Calculated properties

When H_i near the interfaces of the Hf0.5Zr0.5O2/SiO2/Si(001) stack (interface 2 (first one between SiO2 and Hf0.5Zr0.5O2), 0.6 Å into a-SiO2, bonded to 1 O (charge +1) or 1 Hf (charge -1)) is calculated with TASK (remark: one site in one model; shallow levels aren't counted; its depth differs with its charge), the equilibrium charge state at EF = E_VBM of Si is 1 e and the q at EF = E_CBM of Si is -1 e.